Relaxed structures from a DFT study of interstitial F in GaAl3P4 (P-43m)

They can include metastable forms and reference structures, such as a clean host or a free molecule. Learned potentials proposed many of the starting structures, and made any amorphous part.

A periodic cell (Al36FGa12P48, charge +1), relaxed in r2SCAN with forces of up to 0.28 eV/Å left:
97
Lattice="5.4726 10.9453 5.4726 5.4726 5.4726 -10.9453 -5.4726 10.9453 -5.4726" pbc="T T T"
P 1.372 17.787 -15.044
Al 2.743 10.943 -13.67
Al 0.013 13.674 -13.671
P 4.101 12.319 -12.312
P 1.374 15.051 -12.314
P 4.096 23.261 -12.31
Ga -0.004 16.418 -10.957
Al 2.733 19.16 -10.963
Al 2.748 8.205 -10.931
Ga 0.019 10.939 -10.934
Ga 5.47 10.948 -10.945
Al -2.677 13.658 -10.883
Al 2.737 13.683 -10.945
P 4.106 9.581 -9.571
P 1.381 12.317 -9.565
P 6.834 12.321 -9.572
P -1.355 15.062 -9.56
P 4.104 15.059 -9.584
P 1.36 17.802 -9.596
P 4.133 20.507 -9.607
Al 2.726 16.433 -8.252
Al 0.003 8.212 -8.206
Al 5.472 8.207 -8.21
Al -2.726 10.934 -8.186
Al 2.74 10.939 -8.202
Al 8.201 10.952 -8.209
Al -0.018 13.673 -8.225
Al 5.464 13.691 -8.219
Al 8.201 16.424 -8.197
Al 5.503 19.184 -8.241
Al 2.804 21.837 -8.198
P 4.093 6.843 -6.852
P 1.307 15.104 -6.898
P 4.071 17.858 -6.912
P 1.369 9.577 -6.839
P 6.832 9.587 -6.847
P -1.366 12.318 -6.832
P 4.108 12.328 -6.835
P 6.832 15.04 -6.828
P 9.573 17.783 -6.834
P 1.368 20.529 -6.839
P 6.855 20.515 -6.83
P 4.12 23.25 -6.831
Al 2.606 13.657 -5.606
Ga 5.501 16.546 -5.6
Ga -0.001 5.453 -5.452
Al -2.725 8.201 -5.459
Al 2.731 8.201 -5.477
Ga -5.466 10.947 -5.467
Ga 0.004 10.944 -5.467
Ga 5.467 10.934 -5.458
Al -2.739 13.681 -5.466
Al 8.227 13.688 -5.451
Ga -0.054 16.441 -5.484
Al 2.736 19.189 -5.473
P 3.745 15.411 -4.465
P 1.364 6.844 -4.106
P -1.364 9.579 -4.102
P 4.101 9.568 -4.106
P 6.919 12.245 -4.097
P 1.386 12.328 -4.094
P 9.593 15.043 -4.096
P -1.376 15.058 -4.102
P 6.838 17.772 -4.092
P 1.294 17.863 -4.138
P 4.113 20.524 -4.095
F 4.71 14.399 -3.404
Al 0.008 2.728 -2.719
Al 2.722 5.469 -2.738
Al -0.003 8.207 -2.733
Al 5.475 8.21 -2.737
Al -2.734 10.943 -2.737
Al 2.753 10.932 -2.736
Al -0.005 13.691 -2.743
Al 8.224 16.392 -2.736
Al 2.601 16.558 -2.713
Al -0.036 19.185 -2.704
Al 5.781 13.368 -2.419
P 1.369 4.103 -1.361
P 4.075 6.865 -1.386
P 1.361 9.588 -1.377
P -1.37 12.324 -1.38
P 1.387 15.044 -1.379
P 4.113 17.774 -1.376
P 1.377 20.513 -1.352
P 4.11 12.235 -1.281
P 6.921 15.036 -1.287
Al 2.714 8.215 -0.001
Ga -0.001 10.957 -0.007
Al 2.759 13.687 0.019
Ga 0.01 16.427 -0.003
Ga 5.485 10.887 0.081
P 4.068 9.56 1.401
P 1.377 12.317 1.367
P 6.856 12.303 1.396
P 4.112 15.043 1.387
P 1.379 17.782 1.377

A periodic cell (Al36FGa12P48, charge +1), relaxed in r2SCAN with forces of up to 0.18 eV/Å left:
97
Lattice="5.4726 10.9453 5.4726 5.4726 5.4726 -10.9453 -5.4726 10.9453 -5.4726" pbc="T T T"
P 1.253 17.763 -15.16
P 1.316 15.014 -12.306
Al 2.74 13.665 -10.958
Ga -0.026 16.439 -10.952
Al 2.738 8.208 -10.947
Ga -0.002 10.953 -10.942
Ga 5.56 16.362 -10.856
Al 2.704 19.279 -10.806
P 4.105 9.574 -9.577
P 1.371 12.323 -9.576
P 4.09 15.045 -9.578
P -1.369 15.061 -9.576
P 1.37 17.783 -9.574
P 4.141 20.595 -9.514
Al 0.019 8.232 -8.22
Al 5.453 8.183 -8.218
Al 2.74 10.947 -8.215
Al -0.001 13.687 -8.217
Al 5.472 13.673 -8.209
Al 2.736 16.419 -8.198
Al 5.479 19.167 -8.175
Al 2.712 21.922 -8.178
Al 5.422 24.603 -8.216
P 6.844 9.551 -6.854
P -1.38 12.317 -6.863
P 6.831 15.055 -6.856
P 4.08 6.847 -6.848
P 1.373 9.597 -6.84
P 4.101 12.313 -6.848
P 1.367 15.043 -6.845
P 4.1 17.791 -6.846
P 1.362 20.521 -6.842
P 6.848 20.535 -6.832
P 4.083 23.266 -6.823
Al 2.729 2.751 -5.464
Ga 0.008 5.478 -5.478
Al 2.725 8.217 -5.472
Ga 5.463 10.935 -5.478
Ga -0.016 10.964 -5.492
Al -2.742 13.656 -5.482
Al 2.735 13.675 -5.478
Al 8.188 13.676 -5.486
Ga -0.006 16.407 -5.478
Ga 5.476 16.423 -5.476
Al 2.733 19.157 -5.478
P -1.369 9.508 -4.183
P 1.372 6.847 -4.101
P 4.1 9.571 -4.104
P 1.359 12.315 -4.09
P 6.831 12.31 -4.115
P -1.373 15.023 -4.088
P 4.107 15.044 -4.121
P 9.55 15.039 -4.12
P 1.364 17.785 -4.12
P 6.846 17.793 -4.107
P 4.103 20.523 -4.112
Al -3.043 10.656 -3.059
Al 2.788 16.46 -2.773
Al -0.011 19.146 -2.762
Al 2.728 21.882 -2.751
Al 0.009 2.738 -2.735
Al -2.736 5.471 -2.737
Al 2.732 5.471 -2.734
Al -0.016 8.19 -2.74
Al 5.464 8.207 -2.729
Al 2.744 10.948 -2.737
Al 5.471 13.683 -2.745
Al 0.168 13.839 -2.739
Al -2.735 16.412 -2.735
Al 8.196 16.411 -2.744
F -2.024 11.898 -2.241
P 1.375 4.102 -1.361
P -1.369 6.835 -1.37
P 4.095 6.839 -1.37
P 1.36 9.572 -1.386
P 4.101 12.321 -1.378
P 6.837 15.047 -1.375
P -1.379 17.792 -1.381
P 4.14 17.793 -1.403
P 1.352 20.51 -1.398
P 1.467 15.154 -1.327
P -1.02 12.67 -1.024
Al 2.726 19.109 -0.072
Ga 0.004 5.466 0.004
Al 2.732 8.2 -0.003
Ga 5.47 10.951 -0.003
Al 2.779 13.699 0.006
Ga 0.009 16.47 0.007
P 1.37 6.838 1.371
P 4.093 9.579 1.352
P 6.84 12.319 1.366
P 1.393 12.355 1.388
P 4.122 15.064 1.378
P 1.378 17.811 1.379
Al 2.733 10.938 2.726
P 4.066 12.327 4.059
Ga 5.383 10.914 5.383

A periodic cell (Al18FGa6P24, charge +1), relaxed in HSE06 with forces of up to 0.44 eV/Å left:
49
Lattice="-5.4726 -5.4726 5.4726 -5.4726 5.4726 5.4726 -5.4726 0 -10.9453" pbc="T T T"
P -6.831 -1.35 -9.576
P -6.847 1.372 -6.872
Al -8.156 -2.608 -5.603
Ga -5.465 0.003 -5.491
Al -8.219 2.732 -5.482
P -9.931 -3.737 -4.475
P -6.844 -1.362 -4.109
P -9.576 1.37 -4.12
P -4.102 1.353 -4.133
F -9.09 -4.722 -3.292
Al -8.217 0.007 -2.751
Al -2.765 -0.018 -2.777
Al -10.923 2.734 -2.753
Al -11.112 -2.574 -2.741
Al -5.44 2.696 -2.742
P -9.587 -1.373 -1.403
P -4.111 -1.367 -1.384
P -12.304 1.376 -1.376
P -6.845 1.362 -1.386
P -9.568 4.002 -1.285
Ga -0.13 -0.017 -0.145
Al -8.228 -2.744 -0.016
Ga -10.923 0.01 0
Ga -5.481 -0.001 -0.021
Al -8.181 2.669 0.06
P -12.261 -1.426 1.343
P -6.875 -1.352 1.334
P -4.121 1.383 1.344
P -9.575 1.341 1.398
P -6.83 4.103 1.372
Al -5.512 -2.703 2.691
Al -8.208 -0.01 2.747
Al -2.751 0.036 2.689
Al -10.938 2.728 2.725
Al -5.472 2.741 2.729
Al -13.384 -0.306 3.04
P -6.918 -4.06 4.022
P -4.148 -1.313 4.045
P -9.592 -1.364 4.093
P -6.858 1.396 4.088
P -12.246 1.375 4.165
Al -8.251 -2.723 5.451
Ga -10.894 0.001 5.522
Ga -5.495 0.046 5.45
Al -8.21 2.76 5.463
P -6.942 -1.271 6.791
P -9.575 1.421 6.854
Al -8.251 0.062 8.216
P -9.575 -1.353 9.568

A periodic cell (Al18FGa6P24, net moment 1 μB), relaxed in HSE06 with forces of up to 0.35 eV/Å left:
49
Lattice="-5.4726 -5.4726 5.4726 -5.4726 5.4726 5.4726 -5.4726 0 -10.9453" pbc="T T T"
P -6.816 -1.348 -9.578
P -6.826 1.386 -6.879
Al -8.181 -2.611 -5.599
Ga -5.474 -0.014 -5.5
Al -8.199 2.732 -5.477
P -10.095 -3.538 -4.7
P -6.849 -1.365 -4.104
P -4.11 1.345 -4.144
P -9.57 1.371 -4.119
F -9.207 -4.878 -3.214
Al -11.048 -2.617 -2.781
Al -2.774 -0.024 -2.795
Al -8.218 0.003 -2.745
Al -10.916 2.733 -2.74
Al -5.435 2.696 -2.742
P -15.032 -1.354 -1.371
P -9.588 -1.373 -1.393
P -4.107 -1.379 -1.386
P -12.304 1.38 -1.371
P -6.836 1.357 -1.382
P -9.565 3.95 -1.23
Ga -0.092 0.007 -0.122
Al -8.221 -2.741 -0.013
Ga -10.934 0.002 0.009
Ga -5.467 -0.002 -0.021
Al -8.175 2.637 0.088
P -6.862 -1.349 1.341
P -4.108 1.41 1.317
P -12.263 -1.425 1.369
P -9.574 1.317 1.425
P -6.821 4.092 1.372
Al -5.506 -2.691 2.726
Al -2.726 0.075 2.659
Al -10.95 2.718 2.731
Al -5.451 2.746 2.737
Al -8.199 -0.02 2.767
Al -13.463 -0.287 3.035
P -6.932 -4.09 3.999
P -4.104 -1.262 4.001
P -9.586 -1.371 4.106
P -6.842 1.396 4.092
P -12.258 1.365 4.168
Al -8.205 -2.71 5.444
Ga -5.479 0.025 5.449
Ga -10.895 0.009 5.521
Al -8.195 2.76 5.471
P -6.936 -1.255 6.821
P -9.586 1.437 6.86
Al -8.254 0.076 8.22

A periodic cell (Al18FGa6P24, charge -1), relaxed in HSE06:
49
Lattice="-5.4726 -5.4726 5.4726 -5.4726 5.4726 5.4726 -5.4726 0 -10.9453" pbc="T T T"
P -9.524 -1.428 -6.765
P -6.875 1.391 -6.85
Ga -10.922 -0.021 -5.468
Ga -5.431 0.057 -5.526
Al -8.226 2.741 -5.46
Al -8.108 -2.831 -5.304
P -9.735 -4.111 -4.116
P -6.822 -1.206 -4.123
P -9.604 1.396 -4.091
Al -10.995 -2.712 -2.734
Al -13.687 0.022 -2.719
Al -2.796 -0.023 -2.719
Al -8.212 0.056 -2.73
Al -5.491 2.743 -2.719
Al -10.942 2.786 -2.723
P -9.544 -1.389 -1.396
P -4.184 -1.437 -1.423
P -12.292 1.376 -1.393
P -9.519 4.183 -1.434
P -6.849 1.393 -1.336
P -6.835 -4.111 -1.209
Ga -10.914 -0.018 -0.025
Ga -5.468 -0.024 -0.016
Ga -0.086 -0.015 -0.014
Al -8.234 2.781 -0.012
Al -8.205 -2.707 0.059
P -9.585 -4.076 1.389
P -12.303 -1.39 1.355
P -1.421 -1.38 1.373
P -6.831 -1.344 1.415
P -9.544 1.369 1.355
P -4.12 1.357 1.378
P -6.864 4.091 1.41
F -12.475 1.529 1.529
Al -13.581 0.171 2.633
Al -11.121 2.632 2.63
Al -5.468 -2.716 2.787
Al -8.208 0.025 2.759
Al -2.772 -0.019 2.767
Al -5.485 2.724 2.756
P -6.893 -4.102 4.087
P -9.591 -1.353 4.124
P -6.84 1.368 4.143
P -4.124 4.115 4.113
Al -8.229 -2.735 5.486
Al -8.259 2.744 5.461
Ga -10.941 -0.016 5.556
P -6.872 -1.345 6.841
P -9.585 1.385 6.881

A periodic cell (Al18FGa6P24, charge +1), relaxed in DD-RSH-CAM with forces of up to 0.13 eV/Å left:
49
Lattice="-5.4726 -5.4726 5.4726 -5.4726 5.4726 5.4726 -5.4726 0 -10.9453" pbc="T T T"
P -6.841 -1.35 -9.571
P -6.845 1.376 -6.872
Al -8.162 -2.611 -5.599
Ga -5.47 0.004 -5.48
Al -8.219 2.727 -5.476
P -9.91 -3.763 -4.444
P -6.849 -1.375 -4.101
P -9.575 1.37 -4.113
F -9.083 -4.73 -3.315
Al -2.759 -0.014 -2.78
Al -10.93 2.733 -2.754
Al -11.107 -2.575 -2.739
Al -8.212 0.008 -2.749
Al -5.449 2.695 -2.748
P -15.04 -1.355 -1.374
P -9.58 -1.377 -1.405
P -4.097 -1.369 -1.384
P -12.31 1.379 -1.376
P -6.848 1.368 -1.383
P -9.574 4.013 -1.294
Ga -0.133 -0.026 -0.143
Al -8.219 -2.739 -0.014
Ga -10.922 0.009 -0.003
Ga -5.478 -0.003 -0.025
Al -8.191 2.679 0.052
P -9.569 -4.112 1.34
P -12.271 -1.418 1.347
P -6.871 -1.35 1.342
P -4.121 1.383 1.344
P -9.572 1.344 1.396
P -6.831 4.099 1.367
Al -5.511 -2.706 2.694
Al -8.212 -0.01 2.749
Al -2.754 0.04 2.697
Al -10.928 2.73 2.728
Al -5.467 2.746 2.727
Al -13.409 -0.283 3.021
P -6.918 -4.061 4.03
P -4.146 -1.317 4.046
P -9.596 -1.371 4.086
P -6.852 1.396 4.078
P -12.254 1.377 4.153
Al -8.256 -2.72 5.452
Ga -10.896 0.003 5.513
Ga -5.495 0.047 5.452
Al -8.204 2.751 5.461
P -6.941 -1.278 6.795
P -9.577 1.422 6.853
Al -8.251 0.062 8.213

A periodic cell (Al18FGa6P24, net moment 1 μB), relaxed in DD-RSH-CAM with forces of up to 0.29 eV/Å left:
49
Lattice="-5.4726 -5.4726 5.4726 -5.4726 5.4726 5.4726 -5.4726 0 -10.9453" pbc="T T T"
P -6.814 -1.351 -9.577
P -6.826 1.384 -6.885
Al -8.175 -2.608 -5.601
Ga -5.471 -0.01 -5.5
Al -8.192 2.73 -5.481
P -10.087 -3.533 -4.692
P -6.844 -1.367 -4.105
P -9.56 1.376 -4.117
P -4.109 1.356 -4.14
F -9.224 -4.881 -3.201
Al -11.047 -2.613 -2.776
Al -2.774 -0.018 -2.793
Al -8.214 -0.001 -2.746
Al -10.917 2.729 -2.742
Al -5.442 2.7 -2.741
P -15.03 -1.36 -1.372
P -9.581 -1.374 -1.392
P -4.1 -1.378 -1.385
P -12.303 1.383 -1.372
P -6.841 1.357 -1.383
P -9.567 3.944 -1.231
Ga -0.088 0.006 -0.12
Al -8.216 -2.741 -0.013
Ga -10.936 0 0.007
Ga -5.469 -0.004 -0.02
Al -8.175 2.638 0.09
P -6.865 -1.352 1.349
P -4.109 1.407 1.32
P -12.272 -1.42 1.371
P -9.58 1.323 1.423
P -6.824 4.092 1.376
Al -5.499 -2.696 2.722
Al -2.726 0.071 2.659
Al -10.949 2.723 2.735
Al -5.452 2.745 2.736
Al -8.202 -0.015 2.762
Al -13.491 -0.273 3.019
P -6.928 -4.085 4
P -4.104 -1.265 4.001
P -9.581 -1.373 4.1
P -6.843 1.395 4.091
P -12.265 1.364 4.156
Al -8.208 -2.714 5.446
Ga -10.898 0.008 5.516
Ga -5.475 0.026 5.454
Al -8.194 2.758 5.473
P -6.936 -1.259 6.819
P -9.58 1.43 6.859
Al -8.25 0.072 8.221

A periodic cell (Al18FGa6P24, charge -1), relaxed in DD-RSH-CAM with forces of up to 0.14 eV/Å left:
49
Lattice="-5.4726 -5.4726 5.4726 -5.4726 5.4726 5.4726 -5.4726 0 -10.9453" pbc="T T T"
P -6.882 1.395 -6.851
P -9.524 -1.432 -6.766
Ga -10.927 -0.02 -5.466
Ga -5.435 0.053 -5.527
Al -8.227 2.742 -5.456
Al -8.101 -2.838 -5.299
P -9.73 -4.102 -4.109
P -6.828 -1.213 -4.119
P -9.6 1.397 -4.087
Al -10.996 -2.713 -2.731
Al -13.685 0.027 -2.722
Al -2.792 -0.019 -2.718
Al -8.21 0.056 -2.73
Al -5.49 2.743 -2.721
Al -10.945 2.785 -2.728
P -9.542 -1.389 -1.398
P -4.176 -1.439 -1.426
P -12.291 1.377 -1.396
P -9.517 4.175 -1.438
P -6.851 1.396 -1.341
P -6.848 -4.1 -1.215
Ga -10.914 -0.016 -0.021
Ga -5.469 -0.024 -0.016
Ga -0.076 -0.014 -0.012
Al -8.23 2.781 -0.012
Al -8.21 -2.707 0.061
P -9.584 -4.077 1.392
P -12.306 -1.394 1.359
P -1.425 -1.379 1.373
P -6.835 -1.35 1.418
P -9.539 1.375 1.358
P -4.115 1.36 1.383
P -6.865 4.09 1.414
F -12.473 1.528 1.531
Al -13.578 0.176 2.628
Al -11.125 2.628 2.626
Al -5.467 -2.719 2.786
Al -8.209 0.025 2.756
Al -2.772 -0.021 2.77
Al -5.486 2.724 2.756
P -6.892 -4.1 4.091
P -9.589 -1.355 4.119
P -6.847 1.372 4.137
P -4.115 4.111 4.106
Al -8.23 -2.735 5.484
Ga -10.948 -0.013 5.548
Al -8.259 2.742 5.464
P -6.877 -1.352 6.847
P -9.585 1.383 6.881
